* tetragonal FeRh2Ge(100) surface (I4/mmm), thickness t = 4.0 Å: r²SCAN surface energy 1.91 J/m²
* A15 Ta3Au, iridium replacing gold (IrAu), site fraction 1/8: PBEsol substitution energy -1.62 eV
* orthorhombic CrMoAs2(110) surface (Pmc21), thickness t = 14.5 Å: SCAN+rVV10 (remark: doubtful) work function 5.02 eV
* tetragonal Ti2V2Ir(110) surface (I4/mmm), thickness t = 6.4 Å: PBEsol calculated band gap 0.00 eV
* 3R-LaCuO2, tungsten replacing copper (WCu), site fraction 1/8: mBEEF (remark: doubtful: differences from other cells or methods may come from unequal k-meshes, smearings or other settings) largest spin moment on one atom 0.810 μB
* tetragonal CaLaSe2 (I41/amd): HSE06 density of states within about 0.4 eV of the Fermi level 0.309 states/eV per atom
* Zr2Ta3WC6 (P-3m1), neutral Zr vacancy, 36-atom cell, from the pure elements: BEEF-vdW (remark: doubtful: it includes the strain energy of another functional's geometry) defect formation energy 5.71 eV
* orthorhombic YAlN2(100) surface (Pna21), thickness t = 11.9 Å: r²SCAN+D3(BJ) (remark: doubtful: it includes the strain energy of another functional's geometry) surface energy 1.72 J/m²
* Ca6ZnAl (I4/mmm), (100) surface, 10.5 Å film: r²SCAN+rVV10 work function 3.01 eV
* orthorhombic CoFeNiO4 (Imma): r²SCAN+rVV10 largest spin moment on one atom 3.784 μB
* CaWO4 (I41/a): DD-RSH-CAM+SOC calculated widest gap near the Fermi level 7.559 eV, calculated gap between filled and empty levels 7.559 eV
* Fe3Al4 (C2/m), Au substituting for Fe (next to 8 Al and 4 Fe), 11.1% Au: HSE06 density of states within about 0.4 eV of the Fermi level 0.211 states/eV per atom, spin polarisation near the Fermi level -17.46 %, net spin moment of the cell 17.17 μB, largest spin moment on one atom 2.690 μB
* Ga2SnBi2 (I4/mmm), (101) surface, 11.2 Å film: HISS (remark: doubtful) density of states within about 0.2 eV of the Fermi level 0.394 states/eV per atom
* tetragonal Sc2RuNi(110) surface (P4/mmm), thickness t = 6.7 Å: HSE06 density of states within about 0.2 eV of the Fermi level 0.560 states/eV per atom
* monoclinic TaIrO4(100) surface (C2/m), thickness t = 5.9 Å: HSE06 mean distance to the nearest neighbour 1.934 Å, distance between the film's outermost nuclei 4.326 Å, shortest distance between two atoms 1.812 Å
* Zr2Se3Te (Cc), sheet, 1 layer: r²SCAN+D3(BJ) energy of formation -1.35 eV per atom
* orthorhombic Y2Cu2Ga(100) surface (Immm), thickness t = 6.2 Å: HSE06 calculated band gap 0.00 eV
* tetragonal La2Zn4SnGe3 (P-4m2), neutral zinc vacancy (VZn) (site 3 of 3), pure-element reservoirs, 30-atom supercell: PET-OMat-S (machine-learned potential) defect formation energy -0.35 eV
* monoclinic La2Fe2Al2C(010) surface (C2/m), thickness t = 8.4 Å: r²SCAN surface energy 1.67 J/m²
* hexagonal Ce3FeAlS7 (P63): LDA density of states within about 0.4 eV of the Fermi level 2.349 states/eV per atom, spin polarisation near the Fermi level 50.26 %, largest spin moment on one atom 1.871 μB
* monoclinic MnTe2S6 (C2/m), two-dimensional (2D) nanosheet, 2L: HSE06 net moment 0.33 μB per atom
* Mg5Se4Te (I-4m2), (100) surface, 8.6 Å film: r²SCAN surface energy 0.48 J/m²
* tetragonal V2PdCu (P4/mmm), neutral copper vacancy (Vac_Cu), pure-element reservoirs, 32-atom supercell: MACE-MPA-0 (machine-learned potential) defect formation energy 1.51 eV
* trigonal WTi2O6(10-10) surface (P-31m), thickness t = 12.9 Å: HSE06 calculated band gap 0.00 eV
* orthorhombic Ta2Nb3Mo (Amm2): PET-OMAD-S (machine-learned potential) energy of formation -0.04 eV per atom
* LaBi3In4O12 (Pm): MACE-MPA-0 (machine-learned potential) highest zone-centre vibration of the computed cell 534.9 cm⁻¹, energy of mixing from BiInO3 and LaInO3 in the Pnma structure 1.435 meV/atom
* monoclinic AgAs2(001) surface (P21/c), thickness t = 11.6 Å: PET-OMat-S (machine-learned potential) surface energy 0.62 J/m²
* AgHgF6 (P-1), neutral F vacancy (site 2 of 3), 32-atom cell: PBEsol mean outward shift of the defect site's first shell of neighbours 0.193 Å, largest shift of a host atom 0.883 Å
* trigonal HfTa3C2 (P-3m1), yttrium replacing hafnium (YHf), site fraction 1/6: HSE06 density of states within about 0.4 eV of the Fermi level 0.378 states/eV per atom
* MgCuAs, (11-20) slab, ca. 8 Å thick, in the ordered crystal's own setting, outermost Mg sites occupied by Cd: PBEsol electron affinity 4.45 eV
* tetragonal LuCo2Ge2 (I4/mmm): vdW-DF-cx calculated band gap 0.00 eV
* Au2Cu3In (P-62m): HSE03 calculated band gap 0.00 eV